Computed values

compound & space group & case & method & remark & result \\
\hline
baddeleyite (ZrO2) & - & Sc_Zr defect, charge 0, spin 1/2, about C1 symmetry, nucleus: Zr with 7 O at 2.05 to 2.26 Å, 2.26 Å from the atom with the most spin & DD-PBE0 on HSE06 geometries & a lower, rearranged state exists; the isotropic part is numerically unsure by about 3 MHz; the isotropic part lacks core polarization & isotropic component of the ⁹¹Zr hyperfine tensor 8.06 MHz \\
Cl diffusion along the coincidence interface of Mo(110) with Si-terminated 3C-SiC(111) & - & periodic interface cell with 6:5 surface cells, 19.5° between the lattices, SiC strain 2.3% × 0.2% & RPBE & the same calculation in r2SCAN missed its lab check; an idealized interface & ΔE_seg (reference: most stable solute site in bulk Mo, negative = segregation favored) -2.25 eV \\
freestanding polar orthorhombic (Pmn2_1) HfO2 (010) slab with 6 cation layers & - & indexed with a = 3.4 Å, b = 5.1 Å, c = 3.8 Å, coverage of 1 H2O per 26 Å² on each surface & r2SCAN+rVV10 & not checked against measurements & average surface M–O_2c bond length 2.00 angstrom; average net atomic charge (Bader) of surface oxygen with 2 cation neighbors -1.26 e; average surface M–O_4c bond length 2.21 angstrom; average net atomic charge (Bader) of surface oxygen with 4 cation neighbors -1.34 e; avg. M–OH bond length (surface OH, bound to 2 cations) 2.17 angstrom; ⟨q_Bader⟩ of μ_2-OH at the surface -0.68 e \\
amorphous SiO2 bearing 1.4 free OH groups per nm² & - & reaction Si* + 2 In(CH3)3(g) → [2 In in Si's place, with 2 CH3 adsorbed]* + Si(CH3)4(g) at a top Si atom (originally bonded to 4 O), in-plane supercell area: 1.45 nm2 & r2SCAN+rVV10 & not checked against measurements; a state may be metastable; another Si also takes a fifth neighbour, which the equation doesn't show; one patch of a glass that a learned potential made; the site is in a strained three-membered ring; the surface is metastable, as it has a lower form & conversion energy ΔE_conv -2.05 eV \\
orthorhombic Hf0.5Zr0.5O2(100) on amorphous SiO2 & - & O atom (bonded to 1 Si at 1.58 Å and 1 Hf at 2.06 Å with an angle of 98°; 5.4 Å from the defect's centre; 0.6 Å into the amorphous SiO2 from the interface) at an O vacancy with added H (charge -1; 0.3 Å into the amorphous SiO2 from the interface) in a stack & HSE06 & one small model of the interface; the alloy is an ordered stand-in; atoms move off their sites & ground-state intrinsic atomic orbital (IAO) charge on the oxygen atom -0.87 e \\
near-interface Si dangling bond (back bonds: 2 Si, 1 O) in Al2O3 on Si(001) & - & 0.6 Å into the Si from interface 1, the upper (001) face of Si against Al2O3, total charge 0, reaction: among the atoms of Si-H + HCl, a step that breaks Si-H and O-H and forms Si-Cl, Al-O and H-H & r2SCAN + harmonic transition-state theory & one path at one site in one model; a more direct path may be much lower; the products have a lower arrangement; only H's modes are counted; no tunnelling; not checked against measurements & reverse H/D kinetic isotope effect at 125 °C 1.8; reverse H/D kinetic isotope effect at 400 °C 1.9 \\
interstitial H near the interface of Al2O3 on cation-terminated In0.5Ga0.5As(001) & - & 7.3 Å into the In0.5Ga0.5As from interface 1, the upper cation-terminated (001) face of In0.5Ga0.5As against Al2O3, bonded to 1 As at charge +1, bonded to 1 Ga at charge -1 & HSE06 & one site in one model; one charge is only metastable; this method missed its lab check; includes rebonding & ΔQ = (Σ m_i ΔR_i²)^½ between charge states +1 and -1 11.8 amu^½ Å \\
bare zinc-blende ZnS(110) & - & etch step *Zn + *SH + HCl(g) → *Zn-Cl + H2S(g) (HCl turning SH into H2S; once the site has reacted with 1 HCl), in-plane supercell area: 1.22 nm2 & r2SCAN+rVV10 & not checked against measurements; a barrierless path may exist & activation energy from the adsorbed state 0.84 eV; ΔE_TS (relative to the separated reactants) 0.17 eV \\
bare SrO-terminated tetragonal SrTiO3(001) after adsorption of 2.5 HF per nm² & - & removal of one surface atom as H2O(g), in-plane supercell area: 1.21 nm2 & RPBE//r2SCAN+rVV10 & not checked against measurements; an upper bound & E_rem, lowest value among the sites found, any ligands sourced from the surface 1.18 eV \\
GeTe & R3m & polar rhombohedral structure, in biaxial tension in (0001), equal strains in the plane, free along its normal & r2SCAN & on a k-mesh that may miss the band edges; past the first instability in r2SCAN & calculated band gap at 15% biaxial strain 0.00 eV; calculated band gap at 16% biaxial strain 0.00 eV \\
amorphous 2:3:1 indium-gallium-zinc oxide & - & In atom (bonded to 5 O; to 6 O without the defect; 2.43 Å from the defect) at an O vacancy holding one H (charge +1; as H on metal; the missing O was bonded to 1 In, 1 Ga and 2 Zn; nearest metals Zn at 1.9 Å, Zn at 2.0 Å, Ga at 2.1 Å, In at 2.4 Å and In at 3.3 Å) & LAK on r2SCAN geometries & such values missed their lab check, which had only other elements; a learned potential made the glass & nuclear quadrupole interaction constant C_Q(¹¹⁵In) -415 MHz \\
sphalerite-type GaN with Mg and Sn occupying 12.5% and 12.5% of the cation sublattice, respectively & - & zero stress, one Ga36Mg6Sn6N48 special quasirandom structure (SQS) & r2SCAN+rVV10 & - & ECN(N) 3.9; mean bond length of nitrogen atoms 1.974 angstrom \\
NiSi2 & Fm-3m, No. 225 & one excess Ge atom, kick-out configuration on an Si site & PBEsol & not checked against measurements; a lower pair with a displaced host atom isn't counted; the real crystal may never be dilute in its defects; may not be converged with the cell's size & ΔE_f relative to the most stable Ge site (Ni-rich limit set by E_f = 0 for a native defect) 4.01 eV; ΔE_f relative to the most stable Ge site (Si-rich limit set by E_f = 0 for a native defect) 3.31 eV; formation energy relative to the most stable Ge site, at the midpoint of the chemical potential range 3.66 eV \\
gas-phase dissociative electron attachment e⁻ + Cu(acac)(NMe3) → Cu(NMe3)⁻ (as loosely held pieces) + acac & - & acac: acetylacetonato & B2GP-PLYP-D3(BJ)//ωB97X-D3(BJ) & not checked against measurements & thermochemical threshold at 0 K 3.70 eV \\
hafnon (HfSiO4) & - & Ni_Hf defect, charge -2, spin 1, about C2v symmetry, nucleus: O with 1 Si at 1.61 Å, 1 Ni at 2.07 Å and 1 Hf at 2.18 Å, 2.07 Å from the atom with the most spin, mean of 2 alike & HSE06 & - & ¹⁷O A_iso -23.5 MHz; ¹⁷O anisotropic hfi parameter (A∥ − a)/2 -3.24 MHz; C_Q(¹⁷O) 3.16 MHz; nuclear quadrupole coupling asymmetry η 0.73; ∫(ρ↑ − ρ↓) dV over the atom's Voronoi cell 0.028 electrons; l = 0 projected spin population in the atom's PAW sphere 0.005 electrons \\
the gas-phase insertion Si(CH3)4 + GeH2 → CH3GeH2Si(CH3)2CH3 & - & - & ωB97X-D3(BJ) & - & entropy change of the reaction at 298 K and 1 bar -130.3 J/(mol K); ΣZPE(products) − ΣZPE(reactants) 14.1 kJ/mol \\
1T-PtSe2-monolayer-supported Nb3 cluster & - & - & r2SCAN+rVV10 & this method missed its lab check; reactions weren't searched for, so a lower one may exist & energy of a surface-bond-breaking form relative to the ground-state intact form -7.36 eV \\
4H-SiC & P63mc & interstitial C next to interstitial O, net spin 1 μB at charge -1 and 0 μB at charge -2 & HISS & this method missed its lab check & trap level E_t − E_v (1-/2-) 3.38 eV; trap depth E_c − E_t (1-/2-) 0.31 eV \\
(100) surface of Si0.5Ge0.5 with each dimer capped by OH at silicon and H at germanium, the groups alternating sides along the row & - & F atom (in F4S, which has no bond to the surface; bonded to S; accepting an H bond from O; one of 2 alike) of reacted SF6 (split into F4S (with no bond to the surface) and 2 × F (on Si)), surface concentration Γ = 0.82 nm⁻² & r2SCAN on r2SCAN+rVV10 geometries & one random arrangement of the alloy; other products may be lower & ground-state Bader charge of F -0.67 e; range (max − min) of F 1s shifts over like atoms in the initial-state approximation 0.69 eV \\
SiO2/Si0.5Ge0.5(001) interface with the Si0.5Ge0.5 strained to Si & - & Si dangling bond (backed by two Si and one Ge, a centre of the Pb family) with added F near the interface, 0.9 Å from interface 1 on the Si0.5Ge0.5 side & HISS & one site in one model; shallow levels aren't counted; a lower structure may be missing & stable charge state across the Si0.5Ge0.5 band gap 0.00 e \\
Ta-doped β-Ga2O3 (C2/m, 8.33% of Ga sites substituted, 3.2×10²¹ cm⁻³) & - & ordered array of neutral impurities, 6 nearest-neighbor O, pure host's r2SCAN lattice, local symmetry C_s, spin-orbit coupling neglected & r2SCAN & the same calculation in HSE06 missed its lab check; dopant states pin the Fermi level, so the carrier count is an estimate & ΔE_BM (pristine host, rigid-band model, equal electron density) 1.579 eV; rigid-band conductivity effective mass of the pure host at the same free-electron density 0.528 m_0; unscreened plasma energy E_p for an equal density of conduction electrons in the frozen band structure of the undoped crystal 2.36 eV \\
clean GaN(10-10) surface & - & C atom (bonded to 3 H and C; C-C 1.53 Å; one of 3 alike) of intact adsorbed SiH3(NiPr2), surface concentration Γ = 1.01 nm⁻² & HSE06 ΔSCF on r2SCAN+rVV10 geometries & not checked against measurements; at best metastable, as a reacted form is lower & ΔBE(C 1s) vs. C bonded to 3 H and C in SiH3(NiPr2)(g) 0.23 eV \\
non-crystalline In-Ga oxide of metal composition In:Ga = 3:1 & - & O atom (bonded to 3 In and 1 Ga; 2.76 Å from the defect) at an O vacancy (charge 0; the missing O was bonded to 2 In and 2 Ga; nearest metals Ga at 1.5 Å, Ga at 1.7 Å, In at 2.5 Å, In at 2.7 Å and In at 3.6 Å) & HSE06 on r2SCAN geometries & such values missed their lab check; a learned potential made the glass & ¹⁷O C_Q 1.61 MHz \\
interfacial Pt in the Cu(111)/Ti-TiN(111) coincidence interface (Ti-terminated TiN) & - & interfacial solute density of one atom per 0.66 nm², 4:3 surface cells in coincidence at 30°, TiN side strained by -2.4% and -2.4% & r2SCAN & this method missed its lab check; an idealized interface, with no sites tried inside the TiN; the conductor would break within itself first & change in Griffith work of interfacial separation per solute atom (Rice-Wang, negative if embrittling), solute on the copper fracture surface 0.32 eV; change in work of separation per unit area (solute on the Cu fracture surface) 0.08 J/m² \\
AlN & - & Ir_Al defect, total magnetization (μB): 0 for q = +2, 1 for q = +1 & HISS & - & ΔQ in the one-dimensional configuration coordinate diagram (+2/+1) 1.38 amu^½ Å; maximum atomic displacement between charge states +2 and +1 0.14 angstrom \\
c-BAs & - & Ca_B defect & DD-RSH-CAM & this method missed its lab check on levels & zero-phonon line for electron capture in charge state 0 1.05 eV; reorganization energy for electron capture by the q = 0 defect 0.22 eV; average vibrational quantum for electron capture by a centre of charge 0 33 meV; classical ΔE_b for nonradiative electron capture at charge 0 0.80 eV; vertical emission energy for radiative electron capture by the 0 state 0.83 eV; PL FWHM (300 K, electron capture, initial charge 0) 0.27 eV \\
hexagonal La2O3(0001) hydroxylated to 10.0 OH groups per nm² & - & band of the bend of OH bonded to three La (the highest in wavenumber of 3 such; one mode per cell) at the reacting site after the step O-H* + HfCl4 → O-HfCl3* + HCl, slab model with a cell area of 1.2 nm² & r2SCAN+rVV10 & such values missed their lab check in r2SCAN+rVV10; one of several forms of this termination; the product may have lower forms & band position (harmonic approximation) 698 cm⁻¹; harmonic frequency with H replaced by D 516 cm⁻¹ \\
H interstitial in amorphous In-Sn-Zn-O (In:Sn:Zn = 1:1:1) & - & avg. over sites & HISS & a learned potential made the glass; not checked against measurements; only 5 of 18 sites gave a value; a larger cell would probably lower r2SCAN's barrier at some sites & smallest single-jump barrier for metal-bonded H to form a hydroxyl group, charge state -1 0.69 eV \\
MoN(0001)/w-Al0.86Sc0.14N(0001)/MoN(0001) junction in short circuit with Mo termination of both electrodes & - & single-domain ordered alloy film of 8 cation planes, less abundant cation in zigzag chains, atomically sharp contacts to NiAs-type MoN strained to the film & spin-polarized r2SCAN+rVV10 on geometries relaxed without spin & the same calculation in r2SCAN+rVV10 missed its lab check; includes any change in the interface's bonding & Δφ_Bn on switching P from pointing toward the electrode to pointing away from it -0.60 eV \\
non-crystalline Ga-Zn oxide of metal composition Ga:Zn = 2:1 & - & O atom (bonded to 2 Ga and 1 Zn; 2.75 Å from the defect) at an O vacancy holding two H (charge 0; as two H on metals; the missing O was bonded to 2 Ga and 1 Zn; nearest metals Ga at 1.7 Å, Ga at 1.9 Å, Zn at 2.0 Å, Zn at 3.0 Å and Ga at 3.1 Å) & LAK on r2SCAN geometries & such values missed their lab check; a learned potential made the glass & ¹⁷O C_Q 4.96 MHz \\
C on O's site with added H near the interface of amorphous HfO2 on amorphous InGaZn4O7 & - & 0.2 Å into the amorphous HfO2 from interface 1 & TASK & one site in one model; the glass itself may hold the carrier; the passivant doesn't stay bonded at the defect; includes a wider rearrangement of the stack; its depth differs with its charge; the same calculation in HSE06 missed its lab check & thermodynamic charge-state transition energy (+1/-1) measured from the valence band top of amorphous InGaZn4O7 2.04 eV \\
Sb-doped ZnTe (F-43m, 2.8×10²⁰ cm⁻³, 1.56% of Te sites substituted) & - & periodically arranged neutral impurities, cell dimensions from r2SCAN+rVV10 for the undoped crystal, no spin-orbit interaction & TASK on r2SCAN geometries & not checked against measurements; its carriers are neither clearly free nor bound & CBM energy of the doped crystal relative to the pristine CBM, after alignment at the host cores 0.026 eV; unfolded weight at the conduction band edge E_c 98 %; atom-projected weight of Sb at the conduction band edge E_C 0.4 % \\